Computed values

HSE06 run on o-HfO2 (Pca2_1), copper incorporated on the hafnium sublattice, atoms exchanged with reservoirs of the pure elements (remark: a hybrid suits this metal reservoir poorly; not checked against measurements) finished: defect formation energy at the valence band maximum (q = -2) = 14.88 eV, defect formation energy at the valence band maximum (q = -3) = 19.06 eV
r2SCAN with HSE06 band edges + a polaron self-interaction correction run on t-ZrO2, interstitial aluminum, under the most favourable growth conditions for the dopant, Δμ_Al = -0.51 eV relative to the elemental phase (remark: a lower state may be missing; not checked against measurements) finished: defect formation energy at the valence band maximum (q = +2) = -4.78 eV
r2SCAN with HSE06 band edges run on 3C-SiC (F-43m), Y on Si's site, in the growth that favours it most, with chemical potentials relative to the elements of -1.23 eV for Y and -0.58 eV for Si (remark: not converged with the cell's size; not checked against measurements) finished: defect formation energy at the valence band maximum (q = 0) = 5.11 eV, defect formation energy at the valence band maximum (q = -1) = 6.24 eV, midgap formation energy = 5.11 eV